Calculations on YBiO2Se (No. 107) with r²SCAN, of the electrons alone, at long wavelengths yield a refractive index of 2.759 and a birefringence of 0.178.
With r2SCAN meta-GGA, we obtain for NaAu3Te2 (No. 166) a net magnetic moment of 0.00 μB/atom.